Simulation summary

With r2SCAN meta-GGA, we obtain for Lu₂CdS₄ [Fd3̄m] a magnetization M of 0.0 Bohr magnetons per atom.

With r²SCAN+rVV10, we obtain for pyrochlore gadolinium hafnate a magnetization M of 0.0 Bohr magnetons per atom.